Simulation summary

RPBE on rescaled r2SCAN geometries run on ruthenium monosilicide (Pm3̄m, cubic), point defect Brᵢ, at 1 bar Br₂, assuming no compound formation (remark: not checked against measurements; the small cell strains the interstitial, raising its energy) finished: log10 of the equilibrium concentration of dissolved Br in atoms per host atom at 100 °C = -143.5, log10 of the equilibrium concentration of dissolved Br in atoms per host atom at 400 °C = -81.1, log10 of the equilibrium concentration of dissolved Br in atoms per host atom at 800 °C = -52.2
PBEsol on rescaled r2SCAN geometries run on Ti2N (P42/mnm), interstitial Br, under 1 bar of Br2, if no compound forms (remark: not checked against measurements) finished: log10 of the equilibrium concentration of dissolved Br in atoms per host atom at 100 °C = -52.8, log10 of the equilibrium concentration of dissolved Br in atoms per host atom at 400 °C = -31.3, log10 of the equilibrium concentration of dissolved Br in atoms per host atom at 800 °C = -21.3
DFT (r2SCAN) run on WN (Pm-3m), interstitial Br, Br takes a site of N and pushes that atom out, under 1 bar of Br2, if no compound forms (remark: not checked against measurements; the lowest interstitial has a host atom off its site, which may take a high barrier to reach; in the undisturbed crystal it would dissolve less, bind to vacancies much more strongly and perhaps move faster; the small cell strains the interstitial, raising its energy) finished: log10 of the equilibrium concentration of dissolved Br in atoms per host atom at 100 °C = -76.0, log10 of the equilibrium concentration of dissolved Br in atoms per host atom at 400 °C = -43.9, log10 of the equilibrium concentration of dissolved Br in atoms per host atom at 800 °C = -29.0
r2SCAN+rVV10 on rescaled r2SCAN geometries run on vanadium disilicide (P6₂22, hexagonal), point defect Brᵢ, Br on the Si site with the host atom pushed off it, p(Br₂) = 1 bar, assuming no compound formation (remark: not checked against measurements; the lowest interstitial has a host atom off its site, which may take a high barrier to reach; in the undisturbed crystal it would dissolve less, bind to vacancies much more strongly and perhaps move faster) finished: log10 of the equilibrium concentration of dissolved Br in atoms per host atom at 100 °C = -111.5, log10 of the equilibrium concentration of dissolved Br in atoms per host atom at 400 °C = -63.9, log10 of the equilibrium concentration of dissolved Br in atoms per host atom at 800 °C = -41.7